Compound; System; Theory; Remark; ²⁹Si isotropic hyperfine coupling constant [MHz]; ²⁹Si anisotropic hyperfine parameter b (with A∥ = a + 2b) [MHz]
4H-silicon carbide; S-on-C substitution next to a Ga-on-Si substitution (S(C)–Ga(Si)), 4H polytype, charge 0, spin 1/2, on the hexagonal site of C and the hexagonal site of Si, about C1 symmetry, nucleus: Si with 4 C at 1.87 to 1.89 Å, 3.1 Å from the atom with the most spin; PBEsol on HSE06 geometries; "may not be the lowest state of this charge; the cell is far too small for this state; sensitive to the k-mesh; rough, as it's sensitive to the k-mesh; the isotropic part lacks core polarization"; -35.5; -1.13